First-principles data

α-trimagnesium diarsenide, absolute temperature 600 K by r²SCAN => lattice thermal conductivity 2.4 W m-1 K-1, isotopically pure lattice thermal conductivity 2.6 W m-1 K-1, κ_L at 100 nm grain size 1.8 W m-1 K-1, lattice contribution to the thermal diffusivity 1.4 mm²/s, C_V 1.72 MJ/(m³ K), heat-capacity-weighted relative anharmonic linewidth (% of phonon frequency) 2.6